Calculated properties

Within r2SCAN+rVV10, Ca4Th3Sn2As8 (R-3m) is found to have a mass density of 6.15 g/cc, a cohesive energy of 4.79 eV/atom and a D(E_F) of 0.102 per eV per atom.

Within r2SCAN, orthorhombic WClF₃ (Immm) is found to have a mass density of 5.25 g/cc, a formation energy ΔE_cp relative to the most competing phases of 148 meV per atom and a cohesive energy of 4.51 eV/atom.

tetragonal LaPt₁₂ (I4/mmm) was studied in r2SCAN, where its mass density equals 18.67 g/cc, its cohesive energy equals 5.84 eV/atom and its D(E_F) equals 1.057 per eV per atom.

triclinic Ca₇MgZn₈O₁₆ (P1) was studied in r2SCANh, where its mass density equals 4.84 g/cc and its formation energy ΔE_cp relative to the most competing phases equals 72 meV per atom.

orthorhombic K₃Sr₅Sm₄AsS₁₁ (Pmma) was studied in r2SCAN+rVV10, where its mass density equals 4.11 g/cc and its formation energy ΔE_cp relative to the most competing phases equals 28 meV per atom.

Within r2SCAN, cubic KYPd₆Se₈ (Pm3̄) is found to have a mass density of 6.71 g/cc, a formation energy ΔE_cp relative to the most competing phases of 67 meV per atom and a cohesive energy of 3.85 eV/atom.

Within r2SCAN, Cu5TeS3 (R3m) is found to have a mass density of 5.64 g/cc, a formation energy ΔE_cp relative to the most competing phases of 13 meV per atom, a cohesive energy of 3.62 eV/atom and a D(E_F) of 0.51 per eV per atom.

Within r2SCAN, hexagonal LaPt₂Al (P6₃/mmc) is found to have a mass density of 11.08 g/cc, a formation energy ΔE_cp relative to the most competing phases of 35 meV per atom, a cohesive energy of 5.92 eV/atom and a D(E_F) of 0.46 per eV per atom.

Within r2SCAN+U, triclinic LaBi₈Fe₇(BO₃)₁₆ (P1̄) is found to have a mass density of 5.87 g/cc.

Within r2SCAN+rVV10, rhombohedral K₄Sn₃GeO₆ (R3) is found to have a mass density of 4.10 g/cc, a formation energy ΔE_cp relative to the most competing phases of 31 meV per atom and a cohesive energy of 4.15 eV/atom.

cubic KBaBiSnO₆ (F4̄3m) was studied in r2SCAN, where its mass density equals 6.95 g/cc, its cohesive energy equals 4.38 eV/atom and its D(E_F) equals 0.11 per eV per atom.

CrAl3C3 (P63/mmc) was studied in r2SCAN, where its mass density equals 3.74 g/cc, its formation energy ΔE_cp relative to the most competing phases equals 60 meV per atom and its cohesive energy equals 5.42 eV/atom.

Within r2SCAN, Rb6Cu3Mn2TaSe4S8 (Fddd) is found to have a mass density of 3.84 g/cc, a formation energy ΔE_cp relative to the most competing phases of 40 meV per atom and a cohesive energy of 3.71 eV/atom.

monoclinic KMoO₃F (P2₁/m) was studied in r2SCAN, where its mass density equals 3.52 g/cc, its formation energy ΔE_cp relative to the most competing phases equals 6 meV per atom and its cohesive energy equals 5.07 eV/atom.

Within r2SCAN, orthorhombic Ba₂Ni₂GaP (Cmc2₁) is found to have a mass density of 5.67 g/cc, a formation energy ΔE_cp relative to the most competing phases of 27 meV per atom, a cohesive energy of 3.95 eV/atom and a D(E_F) of 0.77 per eV per atom.

Within r2SCAN, orthorhombic TaNi₂Os (Cmcm) is found to have a mass density of 15.59 g/cc, a cohesive energy of 6.57 eV/atom and a D(E_F) of 0.74 per eV per atom.

Within r2SCAN+rVV10, emplectite (BiCuS₂) is found to have a mass density of 6.48 g/cc, a formation energy ΔE_cp relative to the most competing phases of -3 meV per atom and a cohesive energy of 3.58 eV/atom. Measurements on BiCuS2 (Pnma) find a density of 6.38 g/cm³ (emplectite, 298 K, specific gravity).

Within r2SCAN+rVV10, Nb2S (P4/nmm) is found to have a mass density of 7.03 g/cc, a formation energy ΔE_cp relative to the most competing phases of 33 meV per atom, a cohesive energy of 6.33 eV/atom and a D(E_F) of 0.68 per eV per atom.

Within HSEsol, Mg17Zn5Ga2Se24 (Pm) is found to have a mass density of 3.83 g/cc.

Within r2SCAN, rhombohedral PrMg₂Ni₉ (R3̄m) is found to have a mass density of 7.45 g/cc, a formation energy ΔE_cp relative to the most competing phases of 4 meV per atom and a D(E_F) of 0.68 per eV per atom.

Within r2SCAN+rVV10, trigonal Li₃Ga₂C₃ (P3̄m1) is found to have a mass density of 3.26 g/cc, a cohesive energy of 4.41 eV/atom and a D(E_F) of 0.224 per eV per atom.

CsKC8 (P-3m1) was studied in r2SCAN+rVV10, where its mass density equals 2.12 g/cc, its formation energy ΔE_cp relative to the most competing phases equals 24 meV per atom, its cohesive energy equals 6.39 eV/atom and its D(E_F) equals 0.31 per eV per atom.

orthorhombic TiNb₂Co₂NiSi₃ (Pnma) was studied in r2SCAN, where its mass density equals 6.96 g/cc, its cohesive energy equals 5.82 eV/atom and its D(E_F) equals 0.282 per eV per atom.

Within r2SCAN, cubic MnFe₄Sb₁₂ (Im3̄) is found to have a mass density of 7.46 g/cc, a formation energy ΔE_cp relative to the most competing phases of 132 meV per atom, a cohesive energy of 2.97 eV/atom and a D(E_F) of 0.24 per eV per atom.